Computed values

With r2SCAN, we obtain for ScGaO₃ (#185) an enthalpy of formation of -2.98 eV atom⁻¹.